crystal; symmetry; system; method; result
cubic AlN (aluminum nitride); Fm-3m, no. 225; (001) face, 6.1 Å thick film; MACE-MPA-0 (machine-learned potential); surface energy per unit area 1.24 J m⁻²
tetragonal PbCa2SrO; P4/mmm, no. 123; -; WC; E_f -1.69 eV/atom
rhombohedral WTaHf2C3; R3m, no. 160; -; DFT-PBE; "lattice parameter a 3.184 angstrom; c 30.82 angstrom"
rhombohedral AlTiO3(11-20) surface; R3c, no. 161; 9.9 Å thick film; DFT-PBEsol; "avg. NN distance r_NN 1.868 angstrom; vertical distance between the film's topmost and bottommost nuclei 9.190 angstrom; minimum distance between any two atoms 1.789 angstrom"